First-principles data

[RPBE] monoclinic MgNi₈Zn₁₀Ga₂Ge₃(001) (Cm): non-dissociative CO₂ adsorption energy with the RPBE functional = -0.25 eV
[RPBE] orthorhombic MgV₁₀Cu₇(001) (Amm2): non-dissociative CO₂ adsorption energy with the RPBE functional = -0.71 eV
[RPBE] rhombohedral Eu₂Pd₆Si(101̄1) (R3̄m): non-dissociative CO₂ adsorption energy with the RPBE functional = -0.50 eV
[RPBE] orthorhombic Ac₂Pd₆Si(011) (Pmmn): non-dissociative CO₂ adsorption energy with the RPBE functional = -0.56 eV
[RPBE] tetragonal YNi₁₅Sb₄(131) (P4/m): non-dissociative CO₂ adsorption energy with the RPBE functional = -0.48 eV
[RPBE] orthorhombic LiV₃Cu₃(010) (Cmmm): non-dissociative CO₂ adsorption energy with the RPBE functional = -0.46 eV